DFT results

r2SCAN predicts that Hf18Sn5SbO48 in P2 has a D_calc of 8.87 g/cc, a formation energy with respect to competing phases of 43 meV/atom and an atomization energy per atom of 7.01 eV per atom.
In experiments on V2NaO5 (α', Pmn21), the density is 3.42 g/cm³ (directly measured density). PBEsol predicts that V2NaO5 in P21/m has a D_calc of 2.73 g/cc and a formation energy with respect to competing phases of 11 meV/atom.
r2SCAN predicts that Ni2TaLaSi2 in P-6m2 has a D_calc of 8.11 g/cc, an atomization energy per atom of 5.81 eV per atom and a total density of states (TDOS) at E_F of 0.381 per eV per atom.
r2SCAN+rVV10 predicts that Ba4Rb2O5 in P-3m1 has a D_calc of 5.37 g/cc, a formation energy with respect to competing phases of 25 meV/atom and an atomization energy per atom of 4.60 eV per atom.